Simulation summary

- rock salt AlN with Mg on 4.17% of the cation sites and V on 2.08% of the cation sites, stress-free, one quasi-random Al45Mg2VN48 cell: DFT-PBEsol (remark: the same calculation in r2SCAN+rVV10 missed its lab check) ΔE relative to wurtzite 181.0 meV per formula unit
- BH2OC(CF3)(CHC(CF3)(O))* → BHOC(CF3)(CHC(CF3)(O))* + H* on Ir(211): optB88-vdW//rev-vdW-DF2 (remark: the same calculation in rev-vdW-DF2 missed its lab check; a bond is so stretched that an adsorbate may be little more than its pieces; the barrier may be far too high, as the path may not begin at the reactant's lowest pose) activation energy from the adsorbed reactant 0.42 eV
- zincblende Ge0.5Si0.5, Bi-for-Si substitution, ordered structure, +1 charge state, electron-phonon scattering neglected: HSE06 (partly with r2SCAN force constants) + T-matrix and Boltzmann transport (remark: the same calculation in r2SCAN missed its lab check on dopants that give free carriers; from a small supercell, whose images affect the defect strongly; the real, disordered material conducts heat much less well) defect concentration at which κ_latt(300 K) is 10% below its defect-free value 6.6e+17 per cm³, defect concentration at which κ_latt(300 K) is 50% below its defect-free value 2.7e+19 per cm³
- substrate-free HfO2 film with a thickness of 8 cation layers, cut parallel to the (110) plane of the polar Pca21 crystal, polar axis along c, 1 NH3 adsorbed on each surface per 36 Å² cell: r2SCAN+rVV10 (remark: not checked against measurements) surface excess stress parallel to the cell edge of length 5.04 Å (positive values indicate tension) -2.16 N/m, surface stress in the in-plane direction orthogonal to the 5.04 Å edge of the surface cell (positive values tensile) 0.74 N/m, absolute shear surface stress along the 5.04 Å lattice vector 0.04 N/m